According to GW (G₀W₀@r2SCAN), Co1 Mo1 O6 Sr2 (No. 12) has a theoretical band gap of 1.2 eV.

According to hybrid DFT (HSE06), Br2 Gd2 Pt1 (No. 166) has a theoretical band gap of 0.0 eV.

According to DFT (r2SCAN), Fe1 Pt6 Rh2 (No. 136) has a N(EF) of 0.83 per eV per atom.

According to r2SCAN+rVV10, Ce1 Cs1 F1 S2 (No. 11) has an electric field gradient Vzz at F of 1.78 ×10²¹ V/m² and an EFG asymmetry parameter η at the F site of 0.18.

At the DFT (r2SCAN) level, Au2 Pd1 Zn4 (No. 65) shows a N(EF) with SOC of 0.31 per eV per atom.

According to DFT (r2SCAN), Ca2NiCuSn4 (Amm2) has a N(EF) with SOC of 0.35 per eV per atom.

According to DFT (r2SCAN), Ge3 La2 Ni4 Sb1 (No. 115) has a ρλ along the worst axis of 25.8 ×10⁻¹⁶ Ω m².

At the r2SCAN shifted to the HSE06 gap level, Na1 O4 S1 Tl1 (No. 159) shows a static index of refraction (electronic only) of 1.65, an ε∞ of 2.73, a real part of the complex refractive index at 589 nm of 1.68, an optical birefringence (λ → ∞) of 0.008, an optical birefringence at 589 nm of 0.010 and an Abbe value of 41.

According to hybrid DFT (HSE06), Rb4ICl3 (I4/mmm) has a theoretical band gap of 5.5 eV.

At the DFT (r2SCAN) level, Y8PtZn2 (C2/m) shows a first-neighbor distance r(Y–Zn) of 2.83 Å and a first-neighbor distance r(Y–Pt) of 2.90 Å.

At the r2SCAN+rVV10 level, C3H10Br3HgN (No. 14) shows a rate of change of the band gap with pressure of -55.2 meV/GPa, a theoretical change in band gap per unit volumetric strain of 0.61 eV, a theoretical slope of the minimum direct gap vs. ln(V/V0) of 0.36 eV and a bulk modulus −V(∂P/∂V) of 11.0 GPa.

According to hybrid DFT (HSE06), Cu2HgSnTe2S2 (C2) has a theoretical minimum vertical gap between the valence and conduction bands of 0.56 eV, a theoretical SOC-corrected band gap of 0.47 eV and a theoretical smallest same-k valence-to-conduction gap with SOC of 0.47 eV.

According to DFT (r2SCAN), Co1 Pd3 Ti8 (No. 123) has a bulk modulus of 149 GPa.

At the r2SCAN+rVV10 level, Cl6 K1 Mg1 Pb1 (No. 163) shows a first-neighbor distance r(Mg–Cl) of 2.51 Å, a first-neighbor distance r(Pb–Cl) of 2.71 Å and a first-neighbor distance r(K–Cl) of 3.09 Å.

At the DFT (r2SCAN) level, Co1 W1 (No. 166) shows a N(EF) with SOC of 0.74 per eV per atom and an atomisation energy per atom including spin-orbit effects of 6.01 eV atom⁻¹.

According to DFT (r2SCAN), Pd5 Si3 Sr2 (No. 72) has a spectral extent of optical hyperbolicity of 0.00 eV and a mean imaginary part of the interband dielectric function from 800 to 2500 nm of 44.

According to DFT (r2SCAN), Mg1 Ni4 Sr1 (No. 216) has an ε2 at 0.5 eV excluding the intraband (Drude) term of 79, an ε2 at 0.75 eV excluding the intraband (Drude) term of 51, an ε2 at 1 eV excluding the intraband (Drude) term of 47, an ε2 at 1.25 eV excluding the intraband (Drude) term of 32, an ε2 at 1.5 eV excluding the intraband (Drude) term of 27 and an ε2 at 2 eV excluding the intraband (Drude) term of 17.

At the DFT (r2SCAN) level, N3 Sr1 Zr2 (No. 71) shows a first-neighbor distance r(Zr–N) of 2.08 Å and a first-neighbor distance r(Sr–N) of 2.88 Å.

According to DFT (r2SCAN), KAgRhF6 (P312) has a spontaneous magnetization of 0.075 T and a spin polarization ratio at the Fermi level of -100 %.

According to DFT (r2SCAN), Ag7 Nb1 S6 (No. 7) has a convex hull distance ΔE_hull of 29 meV atom⁻¹, a crystal binding energy relative to isolated atoms of 3.51 eV atom⁻¹ and a density ρ of 5.80 g cm⁻³.

At the DFT (r2SCAN) level, Ag1 S3 Sr1 Y1 (No. 62) shows an electron effective mass for density of states calculations of 0.85 m_0, a CB effective density of states at 300 K of 2e+19 cm^-3, an energy separation between the two lowest conduction bands of 0.16 eV, an effective mass of holes of 1.1 m_0, a mdh* of 1.4 m_0 and a NV (300 K) of 4.3e+19 cm^-3.

According to DFT (r2SCAN), HoFeSi (P4/nmm) has a mean imaginary part of the interband dielectric function from 800 to 2500 nm of 30.

According to DFT (r2SCAN), As2 Ca1 Ni4 (No. 136) has a ρλ along the worst axis of 16.7 ×10⁻¹⁶ Ω m².

According to DFT (r2SCAN), Ga2 N1 Sr6 (No. 225) has a bulk modulus of 26 GPa.

At the DFT (r2SCAN) level, Cu1 Mg1 O2 (No. 67) shows a Mg NQCC (absolute value) of 6.70 MHz and a highest-frequency Mg NQR line of 2.01 MHz.

At the r2SCAN+rVV10 level, As3 La6 Sb2 Se1 (No. 12) shows a N(EF) of 0.22 per eV per atom.

According to DFT (r2SCAN), FeIr5 (Amm2) has a fractional change in magnetic moment per fractional change in volume of 0.87 and a bulk modulus −V(∂P/∂V) of 329 GPa.

At the DFT (r2SCAN) level, Al1 Ba2 Ge1 Pd6 (No. 12) shows an Al NQCC (absolute value) of 16.9 MHz, a highest-frequency Al NQR line of 5.06 MHz, an electric field gradient Vzz at Ge of -11.2 ×10²¹ V/m², an EFG asymmetry parameter η at the Ge site of 0.18, a Ge NQCC (absolute value) of 53.3 MHz and a highest-frequency Ge NQR line of 8.86 MHz.

At the DFT (r2SCAN) level, BiRhTiO6 (P312) shows a N(EF) of 0.28 per eV per atom.

According to DFT (r2SCAN), Ca1 O12 Tl4 U3 (No. 229) has an electric field gradient Vzz at Tl of 3.06 ×10²¹ V/m², an EFG asymmetry parameter η at the Tl site of 0.00, an electric field gradient Vzz at Ca of 0.00 ×10²¹ V/m², an electric field gradient Vzz at U of 29.6 ×10²¹ V/m² and an EFG asymmetry parameter η at the U site of 0.00.

At the r2SCAN+rVV10 level, C1 La6 Te5 (No. 12) shows an electric field gradient Vzz at C of 0.32 ×10²¹ V/m² and an EFG asymmetry parameter η at the C site of 0.09.

According to r2SCAN+U, Ir1 Ni1 O6 Sr1 (No. 149) has a magnitude of ms(Ir) with SOC of 0.96 Bohr magnetons and a magnitude of ms(O) with SOC of 0.18 Bohr magnetons.